First-principles data

Calculations on Si3H8(ads) → SiH3SiH2SiH2(ads) + H(ads) on acac-precovered (2.6 nm⁻²) Co/Si-terminated CoSi(100) (1.56 nm² cell, acac: acetylacetonate) with harmonic transition-state theory on rev-vdW-DF2 (remark: this method missed its lab check on clean surfaces' barriers; an adsorbate has partly split; it may split as it lands) yield a log₁₀ of the forward rate constant kf (s⁻¹) at 200 °C of 7.6, a log₁₀ of the forward rate constant kf (s⁻¹) at 300 °C of 8.7 and a log₁₀ of the forward rate constant kf (s⁻¹) at 400 °C of 9.4. Calculations on the reaction Hf-O + H2O → Hf-OH + H-O of one molecule with one Hf-O bond in La2Hf2O7 (amorphous) (minimum from a search over such bonds) with r2SCAN+rVV10 (remark: this method missed its lab check on reaction energies; a learned potential made the glass; the search is unsure in glasses with a metal; may be too high, as the bonds picked for it gave no value; the attacked bond doesn't fully break; the energy may include a settling of the glass) yield an energy of reaction from the separated gas molecule and glass, negative when energetically favored of -0.62 eV. With DFT-r2SCAN, we obtain for Ge located at the Σ7 (321)[-111] symmetrical tilt grain boundary in body-centred cubic Mo (Mo substitutional site, 1.8 Å off the boundary plane, 1 solute/0.93 nm²) (remark: this method missed its lab check) an energy change on moving the solute from a substitutional site in bulk Mo to the segregation site of -0.87 eV. Calculations on Si-H cleavage, SiH2(GeH3)-H cluster for SiGe, OH⁻ with N(CH3)4⁺, aqueous (associative mechanism, 3 additional explicit waters, preformed etchant complex at 1 mol/L) with ωB97M-V/SMD//B3LYP-D4 (remark: this method missed its lab check) yield a ΔG(separated reactants → reactant complex) at 25 °C of 24.8 kJ mol⁻¹, a first transition-state free energy referenced to the reactants at infinite separation (silicon–oxygen bond formation, 25 °C) of 44.0 kJ mol⁻¹, a ΔG for forming the first intermediate, an adduct, from the separate reactants at 25 °C of 15.4 kJ mol⁻¹, a G(TS2) − G(separated reactants) for the Si–H bond-breaking step at 25 °C of 68.4 kJ mol⁻¹, a ΔG of the second intermediate vs. separated reactants (bond broken, new group bound to the center, 25 °C) of 47.6 kJ mol⁻¹ and a Gibbs energy ΔG of the post-reactive complex relative to the reactants at infinite separation (25 °C) of -60.0 kJ mol⁻¹. With transition-state theory on r2SCAN on r2SCAN+rVV10 geometries, we obtain for one triplet O2 molecule in amorphous Hf2Si2O5N2 (remark: not checked against measurements; a learned potential made the glass; the search can miss sites where the gas takes an electron or reacts; for the intact gas, which may also react with the glass; may be too low, as a cell with no path isn't counted; uncertain by an order of magnitude or more; a real film may be far more permeable; in some cells what the saddle joins is unconfirmed, or the gas is partly an ion, which semilocal DFT favours, or some of the gas's spin passes to the glass, or the top is approximate, as no saddle converged) a base-10 logarithm of the dilute-gas permeability P in mol/(m s Pa) at 25 °C, median across 4 cells of -62.0, a base-10 logarithm of the dilute-gas permeability P in mol/(m s Pa) at 200 °C, median across 4 cells of -45.0, a base-10 logarithm of the dilute-gas permeability P in mol/(m s Pa) at 400 °C, median across 4 cells of -36.3 and a base-10 logarithm of the dilute-gas permeability P in mol/(m s Pa) at 900 °C, median across 4 cells of -27.4. With TASK on r2SCAN geometries, we obtain for bulk AlP (F-43m) in which 3.12% of the aluminum sites are occupied by zinc (impurity density 7.6×10²⁰ cm⁻³) (neutral dopants in a periodic supercell, undoped r2SCAN lattice parameters, without SOC) (remark: not checked against measurements) a v_doped/v_undoped (band velocity at the Fermi surface, supercell folding corrected) of 0.97, an unfolded spectral weight at the Fermi level of 79 %, a Zn character of the band at the Fermi surface of 5.3 % and a percentage contribution of the replaced atom to the undoped band at the Fermi level of 0.5 %. Calculations on Zr incorporated on the Al sublattice adjacent to Zn incorporated on the Al sublattice in wurtzite AlN in P63mc, hexagonal (most stable configuration of each charge state) with DFT-HSE06 (remark: not checked against measurements) yield a hydrostatic strain-induced shift in formation energy for charge state q = 0 at ΔV/V = -1.5% of 240 meV, a hydrostatic strain-induced shift in formation energy for charge state q = 0 at ΔV/V = +1.5% of -234 meV, a formation enthalpy change of the defect in charge state 0 with -2% equibiaxial strain in the (001) plane of 573 meV, a formation enthalpy change of the defect in charge state 0 with +2% equibiaxial strain in the (001) plane of -589 meV, a strain-induced shift in formation energy for the lowest-energy defect orientation, uniaxial stress along [100], -1% strain, q = 0 of 98 meV and a strain-induced shift in formation energy for the lowest-energy defect orientation, uniaxial stress along [100], +1% strain, q = 0 of -108 meV. Calculations on the aqueous reaction HF + H12OSi6 (SMILES O[SiH]1[SiH2][SiH2][SiH2][SiH2][SiH2]1) → SiHF(OH)(SiH2SiH2SiH2SiH2SiH3) (un-ionized molecules at 1 M in pure water, without explicit solvation) with ωB97M-V/SMD//B3LYP-D4 (remark: checked against only a few measurements; the continuum hydrates HF too weakly) yield a Gibbs free energy of reaction at 25 °C of -112.0 kJ mol⁻¹ and an electronic reaction energy ΔE of -145.0 kJ mol⁻¹. Calculations on Li on Mo's site in MoP in P-6m2 (rich limits set by the pure elements or spontaneous vacancies, ignoring other compounds) with DFT-r2SCAN (remark: not checked against measurements) yield a dissolution energy of Li from bulk Li (Mo-rich) of 1.08 eV and a dissolution energy of Li from bulk Li (P-rich) of -0.34 eV. With HSE06 on r2SCAN+rVV10 geometries, we obtain for Al-doped tetragonal (P42/nmc) HfO2 with Al on 12.5% of cation sites and compensating vacancies on 3.12% of O sites (epitaxially strained to the (111) plane of the polar phase at 0% biaxial strain, in its own lowest-energy orientation, single Hf28Al4O62 SQS) (remark: the same calculation in r2SCAN+rVV10 missed its lab check; a more distorted form of the stress-free polar phase is lower; the tetragonal cell is distorted, and is tetragonal only on average) an energy relative to the polar o-phase (Pca2_1) film of -59.7 meV per formula unit. Calculations on the band of the Ru-N stretch of NH2 bonded to N and Ru (mixed with the skeletal bend at NH bonded to N and Ru; one mode per cell) at the reacting site after the step O-Ru(EtCp)* + N2H4 → O-Ru(NHNH2)* + EtCpH (earlier: Ru(EtCp)(dmpd) binds at O-H and loses dmpd as Hdmpd; dmpd = 2,4-dimethylpentadienyl) on hydroxylated (101) face of α-cristobalite SiO2 with 4.9 OH nm⁻² present as single silanols (A_cell = 1.6 nm²) with r2SCAN+rVV10 (remark: the product may have lower forms; less sure, as it couples to atoms that were held) yield a proportion of the band due to the named motion of 63 %. With RPBE, we obtain for a regular Al-O bond near the interface of Al2O3 on Si(001) (1.8 Å into the amorphous Al2O3 from interface 1, the upper (001) face of Si against Al2O3, total charge 0, reaction: Al-O + H2O → Al-OH + H-O) (remark: one path at one site in one model; an end point may not be fully relaxed; more than one step, with one saddle converged; not checked against measurements) an apparent activation energy relative to the separated neutral site and gas-phase H2O of 1.23 eV. With BEEF-vdW on rev-vdW-DF2 geometries, we obtain for an ordered monolayer of the carboxylic acid C3H6O2 (R-COOH → RCOO* + ½ H2, R = ethyl) on Ta(110) (clean surface) (remark: not checked against measurements; a small difference, which magnifies errors; at one density or more, a carboxylate has bent over, and binds through its carbon too) an incremental reaction energy per added molecule (3.72 → 4.35 nm⁻², negative if exothermic) of -1.7 eV and an incremental reaction energy per added molecule (4.35 → 5.21 nm⁻², negative if exothermic) of -2.1 eV. With r2SCAN+rVV10, we obtain for a C atom (bonded to 3 H and Al; C-Al 1.96 Å) of intact adsorbed AlMe3 on bare monoclinic HfO2(-111) (coverage 0.76 per nm²) a d_min(C–H) of 1.09 Å, a max. C-H bond distance of 1.10 Å and a height z (z = 0 at the top heavy atom of the adsorbate-free surface) of 3.0 Å. Calculations on the MoO(OH)Br2–MoSi2(110) adsorption system (tetragonal substrate, molybdenum/silicon surface termination) with RPBE//rev-vdW-DF2 (remark: the same calculation in rev-vdW-DF2 missed its lab check) yield a ΔEf [Mo(s), HBr(g), H2O(g), H2(g) reference] of -3.14 eV. With ωB97M-V/SMD//B3LYP-D4, we obtain for attack of two HF on the Si–O bond of Si(OH)3-OB(OH)2 (borosilicate glass cluster model) in water (3 extra explicit H2O, [preassociated etchant] = 1 M, associative alternative to the lowest-energy path found) (remark: this method missed its lab check) a ΔG‡ at 25 °C (maximum rise in G from the reactants or any prior minimum) of 58.6 kJ mol⁻¹.